DFT results

Calculations on NF$_{3}$ adsorbed on the bare (110) facet of W (coverage 0.88 per nm², intact) with r²SCAN+rVV10 (remark: at best metastable, as a reacted form is lower in r2SCAN+rVV10) yield a shortest bond from adsorbate N to surface W of 2.31 Å and a largest change in F-N bond length on adsorption of 0.016 Å.